Calculated properties

We ran HSE on a pair made of a La-for-Hf substitution and a P-for-Si substitution in zircon-type HfSiO<sub>4</sub> (charge -1, spin 1/2, about C1 symmetry, nucleus: P with 4 O at 1.58 to 1.68 Å, part of the defect and with the most spin) (remark: this charge is never the stable one; the isotropic part lacks core polarization) and found that its isotropic component of the phosphorus-31 hyperfine tensor is 2788 MHz and its ³¹P anisotropic hyperfine coupling constant b (A∥ = a + 2b) is 136 MHz. We ran r2SCAN on HSE06 geometries on a pair made of a missing Ga atom and the H interstitial in GaP (charge -1, spin 1/2, about Cs symmetry, nucleus: P with 3 Ga at 2.32 to 2.34 Å, 3.67 Å from the atom with the most spin, mean of 2 alike) (remark: the isotropic part lacks core polarization) and found that its isotropic component of the phosphorus-31 hyperfine tensor is 119 MHz and its ³¹P anisotropic hyperfine coupling constant b (A∥ = a + 2b) is 19.0 MHz. When a pair made of an O-for-P substitution and a missing In atom in InP (charge -1, spin 1/2, about Cs symmetry, nucleus: P with 4 In at 2.56 to 2.57 Å, 4.05 Å from the atom with the most spin) is calculated with HSE (remark: the isotropic part lacks core polarization), the isotropic component of the phosphorus-31 hyperfine tensor is 30.0 MHz and the ³¹P anisotropic hyperfine coupling constant b (A∥ = a + 2b) is 14.4 MHz. When Mn on Ga's site next to P on N's site in wurtzite GaN (space group P63mc) (charge +2, spin 1, about C3v symmetry, nucleus: P with 1 Mn at 2.16 Å and 3 Ga at 2.27 Å, part of the defect, 2.16 Å from the atom with the most spin) is calculated with PBEsol on HSE06 geometries (remark: the isotropic part lacks core polarization; in a test radical the isotropic part was over 25% off the all-electron value), the isotropic component of the phosphorus-31 hyperfine tensor is -27.4 MHz and the ³¹P anisotropic hyperfine coupling constant b (A∥ = a + 2b) is -14.1 MHz. When a pair made of a Ge-for-Si substitution and a P-for-Si substitution in beta-Si<sub>3</sub>N<sub>4</sub> (space group P6<sub>3</sub>/m) (charge 0, spin 1/2, about C1 symmetry, nucleus: P with 4 N at 1.57 to 1.67 Å, part of the defect, 3.07 Å from the atom with the most spin) is calculated with r2SCAN on HSE06 geometries (remark: this charge is never the stable one; the isotropic part lacks core polarization), the isotropic component of the phosphorus-31 hyperfine tensor is 170 MHz and the ³¹P anisotropic hyperfine coupling constant b (A∥ = a + 2b) is 19.6 MHz.